hafnium(0001) (P63/mmc) contact to ceria(111) (Fm-3m) | r2SCAN+rVV10 with HSE06 band edges (remark: this method failed a lab check: a barrier's change between two metals on one substrate) | n-type SBH: 0.683 eV | p-type SBH: 2.79 eV
AuSn4(010) (Ccce) contact to calcium sulfide (100) (Fm-3m) | r2SCAN+rVV10 with HSE06 band edges (remark: this method failed a lab check: a barrier's change between two metals on one substrate) | n-type SBH: 1.20 eV | p-type SBH: 2.20 eV
monolayer GeSe on ZrN(100) | r2SCAN+rVV10 with HSE06 band edges (remark: this method failed a lab check: a barrier's change between two contacts, against spectra) | n-type SBH: 0.199 eV | p-type SBH: 1.67 eV
Fm-3m Au(111) on Fm-3m Na2Se(111) | r2SCAN+rVV10 with HSE06 band edges (remark: this method failed a lab check: a barrier's change between two metals on one substrate) | n-type SBH: 1.70 eV | p-type SBH: 1.25 eV
gallium arsenide (001) contacted by gold | r2SCAN with HSE06 band edges (remark: this method failed a lab check: a barrier's change between two contacts on one III–V crystal; this method failed a lab check: a barrier's change between two nitrides or other such compounds on Si or Ge) | n-type SBH: 0.756 eV | p-type SBH: 0.469 eV; vs measured: Au on GaAs: Schottky barrier for electrons 0.86 eV (300 K), Schottky barrier for holes 0.5 eV
Fm-3m NdSb(100) on Fm-3m MgO(100) | r2SCAN+rVV10 with HSE06 band edges (remark: this method failed a lab check: a barrier's change between two metals on one substrate; 4f levels left out) | n-type SBH: 3.46 eV | p-type SBH: 3.24 eV
Co2MnSi(110) (Fm-3m) contact to molybdenum trioxide (100) (Pnma) | r2SCAN+rVV10 with HSE06 band edges (remark: this method failed a lab check: a barrier's change between two metals on one substrate) | n-type SBH: 0.228 eV | p-type SBH: 2.97 eV
B-type pentoxide-type tantalum pentoxide (100)–chromium(110) interface | r2SCAN+rVV10 with HSE06 band edges | n-type SBH: 0.930 eV
P6/mmm YSi2(10-10) on Fm-3m BaO(100) | r2SCAN+rVV10 with HSE06 band edges (remark: this method failed a lab check: a barrier's change between two metals on one substrate) | n-type SBH: 0.0235 eV | p-type SBH: 3.20 eV
PtSb(10-10) (P63/mmc) contact to hafnium oxide (10-1) (P21/c) | r2SCAN+rVV10 with HSE06 band edges (remark: this method failed a lab check: a barrier's change between two metals on one substrate) | n-type SBH: 2.73 eV | p-type SBH: 2.93 eV
platinum(111) (Fm-3m) contact to gallium antimonide (111)B (F-43m), lattice match 4 | r2SCAN+rVV10 with HSE06 band edges (remark: this method failed a lab check: a barrier's change between two metals on one substrate) | n-type SBH: 0.431 eV | p-type SBH: 0.184 eV
thortveitite-type yttrium disilicate (110)–titanium nitride (001) interface | r2SCAN+rVV10 with HSE06 band edges | n-type SBH: 1.82 eV
α-FeSi2 on Si(001) | r2SCAN with HSE06 band edges | n-type SBH: 0.703 eV | p-type SBH: 0.416 eV; vs measured: FeSi2 on Si: Schottky barrier for electrons 0.98 eV ((111) face, laterally homogeneous, image-force corrected, I/V)
iron(111) (Im-3m) contact to cesium hexachlorostannate (111) (Fm-3m) | r2SCAN+rVV10 with HSE06 band edges (remark: this method failed a lab check: a barrier's change between two metals on one substrate) | n-type SBH: -0.163 eV | p-type SBH: 4.08 eV
R-3m PdCoO2(0001) on R-3c TeO3(0001) | r2SCAN+rVV10 with HSE06 band edges (remark: this method failed a lab check: a barrier's change between two metals on one substrate) | n-type SBH: -0.0959 eV | p-type SBH: 3.24 eV
titanium(0001) (P63/mmc) contact to Ca2AsI(0001) (R-3m) | r2SCAN+rVV10 with HSE06 band edges (remark: this method failed a lab check: a barrier's change between two metals on one substrate) | n-type SBH: 1.18 eV | p-type SBH: 0.923 eV
Pnma Ir2Si(001) on Fd-3m Si(110), fit 2 | r2SCAN+rVV10 with HSE06 band edges (remark: this method failed a lab check: a barrier's change between two metals on one substrate) | n-type SBH: 0.592 eV | p-type SBH: 0.524 eV
indium(101) (I4/mmm) contact to arsenic triselenide (010) (P21/c) | r2SCAN+rVV10 with HSE06 band edges (remark: this method failed a lab check: a barrier's change between two metals on one substrate) | n-type SBH: 0.745 eV | p-type SBH: 1.22 eV
Hf3AlN(010) (Cmcm) contact to potassium chloride (100) (Fm-3m) | r2SCAN+rVV10 with HSE06 band edges (remark: this method failed a lab check: a barrier's change between two metals on one substrate) | n-type SBH: 0.640 eV | p-type SBH: 5.95 eV
1L platinum diselenide supported on iridium oxide (110) | r2SCAN+rVV10 with HSE06 band edges (remark: this method failed a lab check: a barrier's change between two contacts, against spectra) | n-type SBH: 0.846 eV | p-type SBH: 0.896 eV
copper(100) (Fm-3m) contact to gadolinium aluminate (100) (Pnma) | r2SCAN+rVV10 with HSE06 band edges (remark: this method failed a lab check: a barrier's change between two metals on one substrate; 4f levels left out) | n-type SBH: 2.86 eV | p-type SBH: 3.98 eV
iron(110) (Im-3m) contact to calcium carbonate (10-11) (R-3c) | r2SCAN+rVV10 with HSE06 band edges (remark: this method failed a lab check: a barrier's change between two metals on one substrate) | n-type SBH: 3.05 eV | p-type SBH: 4.09 eV
LaZn(110) (Pm-3m) contact to strontium oxide (100) (Fm-3m), lattice match 2 | r2SCAN+rVV10 with HSE06 band edges (remark: this method failed a lab check: a barrier's change between two metals on one substrate) | n-type SBH: 0.526 eV | p-type SBH: 4.25 eV
P63/mcm Ti5Si3(10-10) on P63mc AlN(10-10) | r2SCAN+rVV10 with HSE06 band edges (remark: this method failed a lab check: a barrier's change between two metals on one substrate) | n-type SBH: 2.39 eV | p-type SBH: 3.26 eV